Calculated properties

Formula & Symmetry & System & Theory & Remark & Vacuum work function [eV] & experiment \\
\hline
rock-salt ScSb & Fm$\bar{3}$m, #225 & (0 0 1) surface, 5.9 Å film & DFT-PBE & doubtful & 4.18 & - \\
rock-salt ZrN & Fm-3m & (110) surface, 4.8 Å film & AM05 & - & 2.51 & ZrN (Fm-3m): work function 3.9 eV \\